Simulation summary

Q: What does r²SCAN give for Na7O2Cl3 (I4/mmm)?
A: The bulk elastic modulus is 33 GPa.